Simulation summary

ordered Sn₀.₅Ge₀.₅TiO₄ (P3), under 6 GPa
functional: r²SCAN
lattice constant a: 5.062 Å
lattice constant c: 9.758 Å
density: 3.183 g/cm³
mean distance to the nearest neighbour: 1.769 Å
shortest distance from O to its first shell of neighbours: 1.701 Å
longest distance from O to its first shell of neighbours: 1.927 Å

HfZrO4 (P-4m2), +2.4% biaxial strain in the (001) plane
functional: GGA-PBE
lattice constant a: 3.698 Å
lattice constant c: 5.218 Å
density: 7.765 g/cm³
mean distance to the nearest neighbour: 2.099 Å
shortest distance from Zr to its first shell of neighbours: 2.102 Å
longest distance from Zr to its first shell of neighbours: 2.102 Å

V₃Sb₂Se₃ (P6̄2m)
functional: GGA-PBEsol
lattice constant a: 7.171 Å
lattice constant c: 3.495 Å
density: 6.756 g/cm³
mean distance to the nearest neighbour: 2.555 Å
shortest distance from Se to its first shell of neighbours: 2.466 Å
longest distance from Se to its first shell of neighbours: 2.488 Å

NiSi₂ (Fm3̄m)
functional: GGA-PBEsol
lattice constant a: 5.389 Å
density: 4.874 g/cm³
mean distance to the nearest neighbour: 2.334 Å
experiment: a = 5.41 Å (C1 (CaF2 type)), density 4.83 g/cm³ (cubic, 298 K)

alpha-GeTe (R3m), at 3 GPa
functional: r²SCAN
lattice constant a: 4.129 Å
lattice constant c: 10.51 Å
density: 6.426 g/cm³
mean distance to the nearest neighbour: 2.796 Å
shortest distance from Ge to its first shell of neighbours: 2.796 Å
longest distance from Ge to its first shell of neighbours: 3.139 Å
experiment: GeTe (R3m) at ambient pressure: density 6.17 g/cm³ (single crystal, 298 K); GeTe (rhombohedral, R3m) at ambient pressure: a = 4.164, c = 10.69 Å (298 K, hexagonal axes)

SnPbGe2 (P-4m2), -0.5% biaxial strain in the (110) plane
functional: GGA-PBEsol
lattice constant a: 4.389 Å
lattice constant c: 6.179 Å
density: 6.573 g/cm³
mean distance to the nearest neighbour: 2.671 Å
shortest distance from Pb to its first shell of neighbours: 2.710 Å
longest distance from Pb to its first shell of neighbours: 2.710 Å

ordered Ge₀.₇₅Si₀.₂₅ (C2/m), +0.8% (100) biaxial strain
functional: GGA-PBEsol
lattice constant a: 7.949 Å
lattice constant b: 8.013 Å
lattice constant c: 6.933 Å
density: 4.546 g/cm³
mean distance to the nearest neighbour: 2.409 Å
shortest distance from Ge to its first shell of neighbours: 2.417 Å

Sc₂YBN₄ (P3m1), under 8 GPa
functional: GGA-PBEsol
lattice constant a: 3.369 Å
lattice constant c: 10.24 Å
density: 4.051 g/cm³
mean distance to the nearest neighbour: 1.892 Å
mean distance from the Y site to its 4 nearest neighbours: 2.155 Å

Li₂IrReO₆ (R3)
functional: GGA-PBEsol
lattice constant a: 5.063 Å
lattice constant c: 13.32 Å
density: 8.229 g/cm³
mean distance to the nearest neighbour: 1.920 Å
shortest distance from Li to its first shell of neighbours: 1.935 Å
longest distance from Li to its first shell of neighbours: 1.943 Å

S (P3₁21)
functional: PBE+D3(BJ)
remark: doubtful
lattice constant a: 4.269 Å

LiBiGe₂O₆ (P4/mmm)
functional: GGA-PBE
lattice constant a: 3.774 Å
lattice constant c: 7.675 Å
density: 6.946 g/cm³
mean distance to the nearest neighbour: 2.035 Å

HfFeSn (Pnma)
functional: GGA-PBE
lattice constant a: 6.691 Å
lattice constant b: 4.410 Å
lattice constant c: 7.348 Å